Calculated properties

O-covered Ir(111) (0.25 ML, fcc sites, 2×2), O atom (in OH; bonded to H, and to 2 Ir of the surface; donating an H bond to O) of reacted H2O2 (split into 2 × OH (on Ir)), at a coverage of 0.98/nm² by PBEsol ΔSCF on r2SCAN+rVV10 geometries (remark: not checked against measurements; other products may be lower) → O 1s core-level shift relative to O bonded to H and O in gas-phase H2O2 (adsorbate-free surface's work function added) -4.88 eV
InGaZnO4 in a low-density amorphous state at 5.24 g/cm³, O atom (of a hydroxyl; neighbours In at 2.14 Å (which has 6 O), In at 2.17 Å (5 O); H at 0.967 Å; 0.97 Å from the defect) at interstitial H (charge +1; as a hydroxyl; nearest metals In at 2.6 Å, In at 2.7 Å, Ga at 3.0 Å, Ga at 3.1 Å and Zn at 3.1 Å) by HSE06 ΔSCF on r2SCAN geometries (remark: a learned potential made the glass; without the cell's charged background, about 0.2 eV higher per unit of positive charge) → O 1s core-level shift (CLS) from the mean O binding energy in the pristine film 1.19 eV